[G0W0 from r2SCAN] Ca3Sn2O7 (Cmc21): calculated excess of the least direct gap over the band gap by G0W0, before the exciton = 0.06 eV
[G0W0 from r2SCAN] zircon-type ScVO4 (I41/amd, tetragonal): calculated excess of the least direct gap over the band gap by G0W0, before the exciton = 0.00 eV